Calculated properties

With r2SCAN+rVV10, we obtain for Mn2STe (space group I-42d) (remark: not the ground state) a largest atomic spin magnetic moment of 4.471 Bohr magnetons.
With DFT (r2SCAN), we obtain for FeTlCl$_6$ (space group R$\bar{3}$, #148) (spins parallel) a largest atomic spin magnetic moment of 3.946 Bohr magnetons.
Calculations on SrMnIn3 (space group Pm-3m) with DFT (r2SCAN) yield a largest atomic spin magnetic moment of 3.188 Bohr magnetons.
With MVS, we obtain for Mn$_6$Zr$_2$B (space group Fm$\bar{3}$m, #225) (spins parallel) a largest atomic spin magnetic moment of 2.836 Bohr magnetons.
Calculations on Fe$_2$YO$_6$ (space group P$\bar{3}$1m, #162) with DFT (LDA) yield a largest atomic spin magnetic moment of 1.881 Bohr magnetons.
With hybrid DFT (HSE06), we obtain for MnOF (space group P4$_1$2$_1$2, #92) (remark: not the ground state) a largest atomic spin magnetic moment of 3.553 Bohr magnetons.
Calculations on NiK$_2$Cl$_4$ (space group I4/mmm, #139) with DFT (r2SCAN) yield a largest atomic spin magnetic moment of 1.655 Bohr magnetons.
Calculations on V$_2$OH$_2$F$_2$ (space group C2/c, #15) (+2.4% shear strain between [010] and [001]) with DFT (r2SCAN) yield a largest atomic spin magnetic moment of 1.563 Bohr magnetons, a strain energy per atom of 1.335 meV per atom and a shear stress τ of 1.631 GPa.